Simulation summary

Compound, Space group, System, Theory, Remark, Theoretical VBM–CBM gap [eV], measured
Ca3AlGaAs4 (calcium aluminum gallium arsenide), "C2, no. 5", -, DFT (LDA), -, 0.8, -
zinc-blende MnN, F-43m, -, hybrid DFT (HSE06), -, 0.4, -
C40 vanadium disilicide, "P6222, no. 180", -1% biaxial strain in the (11-20) plane, hybrid DFT (HSE06), -, 0.0, "unstrained VSi2 (P6222): band gap 0 eV (a metal, no gap)"
Mo-Au compound MoAu5, "Cmmm, no. 65", -, DFT (LDA), not the ground state, 0.0, -